Simulation summary

Compound	Space group	Case	Functional	Remark	Work function [eV]
titanium monosilicide (TiSi)	Cmmm	(010) surface, t_film = 8.3 Å	r2SCAN+rVV10	-	3.63
LaScTe3	P3m1	freestanding sheet, 3 monolayers	PBE+D3(BJ)	doubtful	4.15